Ba₂Ga₄Ge₃Zn in P4̄m2, neutral V_Ba center, 30-atom host supercell | DFT (r2SCAN) | mean outward displacement of first-shell atoms from the defect site -0.056 Å | largest host-atom relaxation distance 0.119 Å